Simulation summary

| formula | space group | theory | result |
|---|---|---|---|
| Ga₂MgGeN₄ | I4̄2m, no. 121 | r2SCAN | elastic constant (C11) 267 GPa; elastic constant (C12) 133 GPa; elastic constant (C13) 148 GPa; elastic constant (C33) 242 GPa; elastic constant (C44) 152 GPa; elastic constant (C66) 138 GPa |
| zirconium diselenide (ZrSe₂) | P6₃mc, no. 186 | r2SCAN+rVV10 and r2SCAN | elastic constant (C11) 116 GPa; elastic constant (C12) 25.1 GPa; elastic constant (C13) 9.3 GPa; elastic constant (C33) 35.2 GPa; elastic constant (C44) 7.0 GPa |